Cd2Zn3S2Te3 [R3m] by MACE-MPA-0 (machine-learned potential) → lowest ω_opt(Γ) (< 0 if imaginary) 23.85 1/cm
SrPtGe3 [I4mm], at 5 GPa by HSE12 → lowest ω_opt(Γ) (< 0 if imaginary) 100.0 1/cm
CaMgBi [I4/mmm] by r²SCAN → lowest ω_opt(Γ) (< 0 if imaginary) 54.92 1/cm
Na2CoO2 [R-3m] by GGA-PBEsol → lowest ω_opt(Γ) (< 0 if imaginary) 105.6 1/cm
KLaSTe [R3m] by PET-MAD-S 1.6 (machine-learned potential) → lowest ω_opt(Γ) (< 0 if imaginary) 90.09 1/cm, directionally averaged lattice thermal conductivity κ_L at 300 K 2.211 W/(m K), lattice thermal conductivity perpendicular to the c axis at 300 K 2.717 W/(m K), lattice thermal conductivity parallel to c (300 K) 1.199 W/(m K), average lattice thermal conductivity of the isotopically pure crystal at 300 K 2.235 W/(m K)
Y4Se3SCl4 [Fmm2], +2.25% shear strain between [100] and [001] by PET-MAD-S 1.6+D3(BJ) (machine-learned potential) → lowest ω_opt(Γ) (< 0 if imaginary) 61.96 1/cm
Mg6IrCu2 [P-3m1] by GGA-PBEsol → lowest ω_opt(Γ) (< 0 if imaginary) 57.24 1/cm
CdHg2Zn2Te5 [R3m] by GGA-PBEsol → lowest ω_opt(Γ) (< 0 if imaginary) 18.26 1/cm
InGa3AsSb3 [R3m], -4.5% biaxial strain in the (0001) plane by GGA-PBEsol → lowest ω_opt(Γ) (< 0 if imaginary) 26.79 1/cm
La2CuPS5 [Ima2] by GGA-PBEsol → lowest ω_opt(Γ) (< 0 if imaginary) 20.14 1/cm, mean clamped-ion dielectric constant 10.78, mean long-wavelength refractive index 3.283
CsRb3Fe2O4 [Amm2] by GGA-PBEsol → lowest ω_opt(Γ) (< 0 if imaginary) -167.9 1/cm
tetrapalladium sulfide [P-42_1c] by r²SCAN → lowest ω_opt(Γ) (< 0 if imaginary) 56.26 1/cm
Ta4W [R-3m], -4.5% uniaxial strain along [11-20], other dimensions held by EAM (force field) → lowest ω_opt(Γ) (< 0 if imaginary) 114.1 1/cm
ScInZr2O4 [Cmmm] by GGA-PBEsol → lowest ω_opt(Γ) (< 0 if imaginary) -111.8 1/cm
Sc2CSe [P63/mmc] by PET-OMAD-S (machine-learned potential) → lowest ω_opt(Γ) (< 0 if imaginary) 107.8 1/cm
ScZr2MgN [P4/mmm] by LDA → lowest ω_opt(Γ) (< 0 if imaginary) 183.0 1/cm